An O atom (bonded to 2 In and 2 Ga; to 2 In and 1 Ga without the defect; 3.88 Å from the defect) at an O vacancy holding one H (charge -1; as H on metal; the missing O was bonded to 1 Ga and 2 Zn; nearest metals Zn at 1.3 Å, Zn at 1.6 Å, Ga at 1.7 Å, In at 3.1 Å and Zn at 3.5 Å) in low-density a-InGaZnO₄ (ρ = 5.24 g/cm³) was studied in DFT-r2SCAN (remark: such values missed their lab check; a learned potential made the glass; metals trap two of the electrons, and in HSE06 such forms are almost never as stable as charge +1), where its quadrupole coupling C_Q of ¹⁷O equals 3.64 MHz and its field-gradient asymmetry η equals 0.65.